First-principles data

An O atom (neighbours Ga at 1.82 Å (which has 3 O), Zn at 1.95 Å (4 O), In at 2.07 Å (4 O); 2.79 Å from the defect) at an O vacancy (charge +1; the missing O was bonded to 2 In and 1 Ga; nearest metals Ga at 1.7 Å, In at 2.3 Å, In at 2.3 Å, Ga at 3.3 Å and Zn at 3.3 Å) in amorphous InGaZnO4 of low density (4.75 g/cm³) was studied in LAK on r2SCAN geometries (remark: a learned potential made the glass; this form is never the stable one in HSE06), where its Ns↑ − Ns↓ in the atom's PAW sphere equals 0.008 electrons and its l = 1 projected spin population in the atom's PAW augmentation sphere equals 0.044 electrons.